r2SCAN meta-GGA gives Zn2AgMg5 (space group I4/mcm) an interband contribution to ε_2 at 0.5 eV of 200, an interband contribution to ε_2 at 0.75 eV of 118, an interband contribution to ε_2 at 1 eV of 94, an interband contribution to ε_2 at 1.25 eV of 51, an interband contribution to ε_2 at 1.5 eV of 26 and an interband contribution to ε_2 at 2 eV of 13.
r2SCAN meta-GGA predicts that Al4Rh3Ni (space group P4/mmm) has an interband contribution to ε_2 at 3 eV of 10 and an interband contribution to ε_2 at 5 eV of 5.6.
r2SCAN meta-GGA predicts that EuCuAs (space group P63/mmc) has an interband contribution to ε_2 at 0.5 eV of 22, an interband contribution to ε_2 at 0.75 eV of 11, an interband contribution to ε_2 at 1 eV of 6.7, an interband contribution to ε_2 at 1.25 eV of 3.1, an interband contribution to ε_2 at 1.5 eV of 2.6 and an interband contribution to ε_2 at 2 eV of 11.
r2SCAN meta-GGA predicts that Ca3Pd2Ga3Ge (space group P-62m) has an interband contribution to ε_2 at 0.5 eV of 82, an interband contribution to ε_2 at 0.75 eV of 50, an interband contribution to ε_2 at 1 eV of 29, an interband contribution to ε_2 at 1.25 eV of 26, an interband contribution to ε_2 at 1.5 eV of 24 and an interband contribution to ε_2 at 2 eV of 17.